{"compound": "Co₃Fe₄", "space_group": "R3̄m, no. 166", "method": "r²SCAN", "magnetic moment [Bohr magnetons per atom]": 2.40}
{"compound": "ZrTiS4", "space_group": "P2/m", "system": "sheet, 1 layer", "method": "MACE-MPA-0+D3(BJ) (machine-learned potential)", "energy of cleavage [J m-2]": 0.43}
{"compound": "Rh₆Hf₂C (111) surface", "space_group": "Fm3̄m, no. 225", "system": "thickness t = 13.7 Å", "method": "HSE", "remark": "doubtful: it includes the strain energy of another functional's geometry", "specific surface energy [J m-2]": 2.51}
{"compound": "TiTa2Nb6", "space_group": "C2/m", "system": "(001) surface, 5.0 Å film", "method": "r²SCAN", "DOS within ~0.2 eV of EF [states/eV per atom]": 1.390}
{"compound": "ditungsten carbide (W₂C)", "system": "(112̄0)-oriented film, t ≈ 10 Å, outermost W atoms replaced with Nb", "method": "HSE", "work function [eV]": 3.23}
{"compound": "AgBSe₂", "space_group": "P1, no. 1", "system": "Sb-on-Se substitution (SbSe) (site 2 of 4), 1 out of 16", "method": "GGA-PBEsol", "length of lattice vector a [Å]": 4.443, "b [Å]": 7.266, "cell parameter along the c axis [Å]": 7.271, "mean dopant–neighbour distance over the 2 closest atoms [Å]": 2.235, "volume change per atom [%]": -0.403}
{"compound": "Au3AgSn2", "space_group": "Cmcm", "system": "(010) surface, 7.6 Å film", "method": "HSE", "computed Eg [eV]": 0.00}
{"compound": "Al₂InP₂As", "system": "(100)-oriented film, thickness ≈ 8 Å, indices referred to the ordered cell, N substituted for the outermost As", "method": "r²SCAN", "ionization potential (IP) [eV]": 5.43}
{"compound": "NiPSe3", "space_group": "C2/m", "system": "sheet, 2 layers", "method": "rVV10", "remark": "not the ground state", "magnetic moment [Bohr magnetons per atom]": 0.36}
{"compound": "Au₂MgSrGe₂ (112̄0) surface", "space_group": "P3̄m1, no. 164", "system": "thickness t = 8.9 Å", "method": "GGA-PBEsol", "work function [eV]": 3.94}
{"compound": "FeCrVSi", "space_group": "F4̄3m, no. 216", "method": "rMS-RPBEl", "remark": "doubtful: it includes the strain energy of another functional's geometry", "formation energy from the elements [eV atom⁻¹]": -0.38}
{"compound": "SbSeS", "space_group": "Cm, no. 8", "method": "rVV10", "hole effective mass (harmonic mean over directions) [m_0]": 0.291, "ΔE_mix vs. C2/m SbSe₂ and C2/m SbS₂ [meV atom⁻¹]": 9.077}
{"compound": "SnPd₆Sr₂", "space_group": "C2/m, no. 12", "method": "optB86b-vdW", "remark": "doubtful: it includes the strain energy of another functional's geometry", "formation energy from the elements [eV atom⁻¹]": -0.58}
{"compound": "Pd₂Ni₄Co₆Fe₃", "space_group": "Cm, no. 8", "method": "GGA-PBEsol", "mean atomic volume [Å³ per atom]": 11.2}
{"compound": "ilmenite cadmium metastannate", "space_group": "R3̄, no. 148", "system": "neutral Cd-on-Sn antisite defect (CdSn), calculated in a cell of 40 atoms", "method": "BEEF-vdW", "total spin moment ms of the cell [μ_B]": 1.999, "largest atomic spin magnetic moment [μ_B]": 0.220}
{"compound": "SrHOBr (010) surface", "space_group": "C2/m, no. 12", "system": "thickness t = 6.4 Å", "method": "HISS", "remark": "doubtful: it includes the strain energy of another functional's geometry", "specific surface energy [J m-2]": 0.42}